{"formula": "ZnCd4S2Te3", "sg": "R3m, rhombohedral", "xc": "HSE06", "remark": "without LO-TO splitting", "highest zone-center phonon frequency [cm⁻¹]": 306}
{"formula": "AuCu2Sn", "sg": "I-4m2", "xc": "PET-OMat-S (machine-learned potential)", "remark": "without LO-TO splitting", "highest zone-center phonon frequency [cm⁻¹]": 156}
{"formula": "silver cadmium iodide", "sg": "P-42m, tetragonal", "xc": "PBEsol", "remark": "without LO-TO splitting", "highest zone-center phonon frequency [cm⁻¹]": 145}
{"formula": "InAl3P2Sb2", "sg": "P3m1, trigonal", "xc": "PBEsol", "remark": "without LO-TO splitting", "highest zone-center phonon frequency [cm⁻¹]": 422}